{"compound": "S1 Se1 Zn2", "space_group": "Pmn2₁", "system": "biaxially strained by +1.6% in the (010) plane", "method": "PBEsol", "strain energy [meV/atom]": 4.121, "⟨σ∥⟩ (tension positive) [GPa]": 1.965}